DFT results

[r2SCAN+rVV10] CaBi2Te4 [R-3m], at 300 K: median vg of heat-carrying phonons along the κ_max direction = 1.0 km s⁻¹, median lifetime of the phonons responsible for heat conduction along the easiest heat-flow direction = 19 ps